According to DFT (r2SCAN), Nb substituting for Ru in B2 TiRu (Pm-3m) (12.5% Nb) has an electronic DOS in a window of about ±0.4 eV centered on the Fermi energy of 0.573 states/eV per atom.

At the MGGAC level, Ga3BN2P2 (P3m1) shows an electronic DOS in a window of about ±0.2 eV centered on the Fermi energy of 0.037 states/eV per atom.

According to DFT-LDA, CuZnBi (F-43m) (remark: doubtful: it includes the strain energy of another functional's geometry) has an E_form of 0.1 eV per atom.

According to hybrid DFT (HSE06), the (100) VRuNiGa surface (I-4m2) (3.8 Å thick film) (remark: doubtful: it includes the strain energy of another functional's geometry) has a γ_surf of 2.5 J m⁻².

At the HISS level, Mo2Ga2C (P63/mmc) shows an electronic DOS in a window of about ±0.4 eV centered on the Fermi energy of 0.279 states/eV per atom.

At the DFT (r2SCAN) level, YBiO3 (R-3) shows an E_form of -2.6 eV per atom.

According to hybrid DFT (HSE06), the (11-20) BaSrNCl surface (R3m) (15.7 Å thick film) has an E_vac − E_CBM of 1.1 eV.

According to mBEEF, YMnFeSi2 (I-4m2) (remark: doubtful: it includes the strain energy of another functional's geometry) has an E_form of -0.6 eV per atom.